First-principles data

The point defect H_i in cubic Lu-In compound LuIn3 [Pm-3m] was studied in MS2, where its change in total magnetization of the cell upon insertion of one H atom equals 0.00 μB.

Ba2CaSnTe4 [P2/m] was studied in r²SCAN, where its calculated E_gap equals 1.81 eV.

LiBiO2(OH)2 [C2/m] (scheme: MBD-FI, parts: layers) was studied in HSE06 without dispersion (on r2SCAN+rVV10's structures), where its HSE06 exfoliation energy without dispersion correction equals 28.3 meV Å⁻².

rhombohedral Sc-Pd-Al compound Sc6Pd7Al16 [R3m] was studied in r²SCAN, where its formation enthalpy equals -0.71 eV/atom.

Within r²SCAN, the (11-22) surface of MoP [P-6m2] is found to have a surface formation energy of 2.23 J m⁻².

monoclinic HPO3 [P2_1] was studied in r2SCAN+U+rVV10, where its incompressibility equals 24 GPa.

Within r²SCAN, the orthorhombic magnesium titanium nitride MgTiN2(101) surface [Fdd2] is found to have a surface formation energy of 1.19 J m⁻².

MgFe5V6O24 [P1] was studied in r2SCAN+U (remark: the magnetic order is undecided), where its maximum local magnetic moment equals 3.99 μB, its μ_0M_s equals 0.10 T and its E(lowest non-FM order) − E(FM) equals -5 meV per magnetic atom.